Ir6Mn2B (Fm-3m, no. 225) by r2SCAN meta-GGA => CIELAB lightness 80, a* value 2, CIELAB b* (+ yellow, − blue) -1, C* (CIELAB color) 2